With r2SCAN+rVV10, we obtain for N2(ads) on clean Mo(110) (non-dissociative adsorption, θ = 0.89 nm⁻²) a net Bader charge on the adsorbate of -1.50 e and a work function change on adsorption of 0.03 eV.
With rev-vdW-DF2, we obtain for Rh(C2H4) adsorbed on Rh(111) a net Bader charge on the adsorbate of 0.10 e, a work function change on adsorption (one adsorbate per 1.01 nm²) of -0.58 eV and a highest harmonic wavenumber of the adsorbate of 3113 cm-1.
Calculations on Ru(cyclo-CCHCHCHCH)(C2H5)(CO)2 adsorbed on the Ru(10-15) surface with rev-vdW-DF2 yield a net Bader charge on the adsorbate of -1.46 e, a work function change on adsorption (one adsorbate per 1.69 nm²) of -0.43 eV and a highest harmonic wavenumber of the adsorbate of 3084 cm-1.
Calculations on Si(OEt)4 adsorbed on bare α-quartz SiO2(0001), closed by siloxane bridges (coverage 0.70 per nm², intact) with r2SCAN+rVV10 yield a net Bader charge on the adsorbate of 0.02 e and a vacuum level shift on adsorption of -0.20 eV.
With r2SCAN+rVV10, we obtain for N2 adsorbed on bare Ir(111) (coverage 0.98 per nm², intact) a net Bader charge on the adsorbate of -0.16 e and a work function change on adsorption of -0.10 eV.
With r2SCAN+rVV10, we obtain for TiCl4 adsorbed on bare anatase TiO2(101) (coverage 0.86 per nm², intact) a net Bader charge on the adsorbate of -0.06 e and a vacuum level shift on adsorption of 0.79 eV.
Calculations on hexafluoroacetylacetone (enol) adsorbed on Si(100)-(2×1), with one OH and one H on each dimer, and every OH on the same side of the row (non-dissociative adsorption, θ = 0.85 nm⁻²) with r2SCAN+rVV10 (remark: at best metastable, as a reacted form is lower in r2SCAN+rVV10) yield a net Bader charge on the adsorbate of -0.03 e and a vacuum level shift on adsorption of 0.01 eV.
With r2SCAN+rVV10, we obtain for atomic O on bare alpha-Al2O3(1-102) (0.82/nm² coverage) a net Bader charge on the adsorbate of -0.74 e, a vacuum level shift on adsorption of 0.45 eV and a magnitude of the adsorbate's Hirshfeld spin moment of 0.00 μB.
With rev-vdW-DF2, we obtain for OSiO adsorbed on δ-Ni2Si(100) (b < a < c setting) with Ni termination a net Bader charge on the adsorbate of -0.88 e, a work function change on adsorption (one adsorbate per 1.05 nm²) of 0.49 eV and a highest harmonic wavenumber of the adsorbate of 982 cm-1.
Calculations on adsorbed Ta(CH3O)4N on ε-TaN(10-11) (N termination) with rev-vdW-DF2 yield a net Bader charge on the adsorbate of -1.28 e, a work function change on adsorption (one adsorbate per 1.96 nm²) of -0.42 eV and a highest harmonic wavenumber of the adsorbate of 3046 cm-1.
With r2SCAN+rVV10, we obtain for pyridine adsorbed on bare NiAl(110) (non-dissociative adsorption, θ = 1.08 nm⁻²) a net Bader charge on the adsorbate of -0.10 e and a work function change on adsorption of -1.76 eV.
With rev-vdW-DF2, we obtain for CCHC adsorbed on Ni(111) a net Bader charge on the adsorbate of -0.81 e, a work function change on adsorption (one adsorbate per 0.85 nm²) of -0.27 eV and a highest harmonic wavenumber of the adsorbate of 3032 cm-1.
With r2SCAN+rVV10, we obtain for tBuOH adsorbed on bare monoclinic HfO2(-111) (coverage 0.76 per nm², intact) (remark: at best metastable, as a reacted form is lower in r2SCAN+rVV10) a net Bader charge on the adsorbate of 0.00 e and a vacuum level shift on adsorption of -0.62 eV.